Computed values

With r2SCAN on HSE06 geometries, we obtain for a Ti_Ge center in alpha-quartz germanium(IV) oxide (charge +1, spin 1/2, about C1 symmetry, nucleus: O with 1 Ge at 1.76 Å and 1 Ti at 1.76 Å, 2.88 Å from the atom with the most spin) (remark: a lower, rearranged state exists) a quadrupolar coupling constant χ of oxygen-17 of -4.42 MHz and a N↑ − N↓ in the atom's Voronoi cell of 0.044 electrons.
With r2SCAN on HSE06 geometries, we obtain for Pt on Al's site in α-Al2O3 (space group R-3c) (charge -1, spin 1, about C3 symmetry, nucleus: O with 4 Al at 1.81 to 2.01 Å, 4.23 Å from the atom with the most spin, mean of 3 alike) (remark: the sign means little, as η is near 1) a quadrupolar coupling constant χ of oxygen-17 of 2.06 MHz.
With r2SCAN on HSE06 geometries, we obtain for the Hf_Ga–Ca_Ga pair in monoclinic gallium sesquioxide (charge +1, spin 1/2, on the Ga site with 6 O at a mean 2.00 Å and the Ga site with 6 O at a mean 2.00 Å, about C1 symmetry, nucleus: O with 3 Ga at 1.86 to 1.95 Å, 2.75 Å from the atom with the most spin) a quadrupolar coupling constant χ of oxygen-17 of 6.21 MHz and a N↑ − N↓ in the atom's Voronoi cell of 0.061 electrons.
Calculations on an Au_Hf center in hafnium zirconate (space group #7) (polar orthorhombic phase, Hf and Zr in alternate (001) planes, charge 0, spin 1/2, about C1 symmetry, nucleus: O with 2 Hf at 2.04 to 2.12 Å and 1 Zr at 2.16 Å, 2.52 Å from the atom with the most spin) with r2SCAN on HSE06 geometries yield a quadrupolar coupling constant χ of oxygen-17 of 1.24 MHz and a N↑ − N↓ in the atom's Voronoi cell of 0.061 electrons.
With r2SCAN on HSE06 geometries, we obtain for a Ni_Sn center in cassiterite (tin(IV) oxide) (charge -1, spin 3/2, about D2h symmetry, nucleus: O with 1 Ni at 2.01 Å and 2 Sn at 2.05 Å, 2.01 Å from the atom with the most spin, mean of 2 alike) (remark: the ground state is unsure) a quadrupolar coupling constant χ of oxygen-17 of 5.40 MHz and a N↑ − N↓ in the atom's Voronoi cell of 0.157 electrons.
Calculations on the N_O–B_Mg pair in periclase (magnesium monoxide) (charge +1, spin 1/2, about Cs symmetry, nucleus: O with 5 Mg at 1.99 to 2.06 Å, 2.9 Å from the atom with the most spin, mean of 2 alike) with r2SCAN on HSE06 geometries (remark: this charge is never the stable one) yield a quadrupolar coupling constant χ of oxygen-17 of 0.81 MHz and a N↑ − N↓ in the atom's Voronoi cell of 0.032 electrons.
Calculations on the Li_i–Mg_Hf pair in monoclinic hafnium(IV) oxide (charge 0, spin 1/2, about C1 symmetry, nucleus: O with 1 Li at 2.01 Å, 2 Hf at 2.03 to 2.13 Å and 1 Mg at 2.07 Å, 2.68 Å from the atom with the most spin) with r2SCAN on HSE06 geometries (remark: this charge is never the stable one; the sign means little, as η is near 1) yield a quadrupolar coupling constant χ of oxygen-17 of -1.14 MHz.
Calculations on the F_O–F_O pair in zircon-type hafnium(IV) silicate (charge +1, spin 1/2, about C2 symmetry, nucleus: O with 1 Si at 1.63 Å and 2 Hf at 2.13 to 2.31 Å, 3.22 Å from the atom with the most spin, mean of 2 alike) with DD-PBE0 on HSE06 geometries (remark: this charge is never the stable one; the sign means little, as η is near 1) yield a quadrupolar coupling constant χ of oxygen-17 of -3.04 MHz.
With DD-PBE0 on HSE06 geometries, we obtain for the O_i–Ti_Zr pair in m-zirconium(IV) oxide (charge +1, spin 1/2, about C1 symmetry, nucleus: O with 1 O at 1.35 Å and 3 Zr at 2.20 to 2.78 Å, part of the defect and with the most spin) (remark: the sign means little, as η is near 1) a quadrupolar coupling constant χ of oxygen-17 of 14.0 MHz.
With DD-PBE0 on HSE06 geometries, we obtain for the O_i–Ti_In pair in cubic diindium trioxide (charge +2, spin 1/2, on the In site with 6 O at a mean 2.19 Å, about C1 symmetry, nucleus: O with 1 O at 1.31 Å, 1 Ti at 2.13 Å and 1 In at 2.27 Å, part of the defect and with the most spin) (remark: the sign means little, as η is near 1) a quadrupolar coupling constant χ of oxygen-17 of -13.0 MHz.
Calculations on a Cr_La center in hexagonal lanthanum sesquioxide (space group #164) (charge -1, spin 2, about C1 symmetry, nucleus: O with 1 Cr at 2.00 Å and 3 La at 2.34 to 2.49 Å, 2.0 Å from the atom with the most spin, mean of 2 alike) with r2SCAN on HSE06 geometries yield a quadrupolar coupling constant χ of oxygen-17 of -1.59 MHz and a N↑ − N↓ in the atom's Voronoi cell of 0.050 electrons.
Calculations on the O_C–Be_C pair in diamond (carbon) (charge -1, spin 1/2, about Cs symmetry, nucleus: O with 2 C at 1.45 Å and 1 Be at 1.62 Å, part of the defect, 2.07 Å from the atom with the most spin) with DFT-HSE06 (remark: the sign means little, as η is near 1) yield a quadrupolar coupling constant χ of oxygen-17 of -11.1 MHz and a quadrupole asymmetry parameter of 0.94.
Calculations on the Ga_Zn–Cu_Zn pair in wurtzite zinc monoxide (charge +1, spin 1/2, about C1 symmetry, nucleus: O with 1 Cu at 1.92 Å and 3 Zn at 1.95 to 2.00 Å, 1.92 Å from the atom with the most spin) with r2SCAN on HSE06 geometries yield a quadrupolar coupling constant χ of oxygen-17 of -1.19 MHz and a N↑ − N↓ in the atom's Voronoi cell of 0.072 electrons.
Calculations on the V_Ga–O_P pair in zinc-blende gallium monophosphide (charge -1, spin 1/2, about C1 symmetry, nucleus: O with 3 Ga at 1.99 Å, part of the defect, 4.23 Å from the atom with the most spin) with r2SCAN on HSE06 geometries yield a quadrupolar coupling constant χ of oxygen-17 of 7.37 MHz and a N↑ − N↓ in the atom's Voronoi cell of 0.002 electrons.
With r2SCAN on HSE06 geometries, we obtain for P on Si's site next to P on Si's site in Si2N2O (space group Cmc21) (charge -1, spin 1/2, about C1 symmetry, nucleus: O with 2 Si at 1.62 Å, 3.16 Å from the atom with the most spin) (remark: this charge is never the stable one) a quadrupolar coupling constant χ of oxygen-17 of -5.31 MHz and a N↑ − N↓ in the atom's Voronoi cell of 0.039 electrons.
Calculations on a Zn_Y center in cubic yttrium sesquioxide (charge 0, spin 1/2, on the Y site with 6 O at a mean 2.28 Å, about C1 symmetry, nucleus: O with 1 Zn at 2.21 Å and 3 Y at 2.29 to 2.33 Å, 2.95 Å from the atom with the most spin) with r2SCAN on HSE06 geometries (remark: a lower, rearranged state exists) yield a quadrupolar coupling constant χ of oxygen-17 of -3.22 MHz and a N↑ − N↓ in the atom's Voronoi cell of 0.060 electrons.
With DFT-HSE06, we obtain for the O_i–N_Ge pair in α-germanium (at the measured lattice, charge 0, spin 1/2, about C1 symmetry, nucleus: O with 2 Ge at 1.77 to 1.80 Å, part of the defect, 3.48 Å from the atom with the most spin) a quadrupolar coupling constant χ of oxygen-17 of -6.84 MHz, a quadrupole asymmetry parameter of 0.64, a N↑ − N↓ in the atom's Voronoi cell of 0.008 electrons and a net p-electron spin within the atom's projector augmented-wave sphere of 0.003 electrons.
Calculations on the Na_i–C_O pair in alpha-quartz silicon(IV) oxide (space group #154) (charge 0, spin 1/2, about C1 symmetry, nucleus: O with 2 Si at 1.61 to 1.62 Å, 2.8 Å from the atom with the most spin) with r2SCAN on HSE06 geometries yield a quadrupolar coupling constant χ of oxygen-17 of -4.96 MHz and a N↑ − N↓ in the atom's Voronoi cell of 0.026 electrons.
Calculations on the F_O–F_O pair in rutile titanium(IV) oxide (charge +1, spin 1/2, about C1 symmetry, nucleus: O with 3 Ti at 1.86 to 2.04 Å, 2.04 Å from the atom with the most spin) with PBEsol on HSE06 geometries (remark: this charge is never the stable one; the sign means little, as η is near 1) yield a quadrupolar coupling constant χ of oxygen-17 of -1.18 MHz.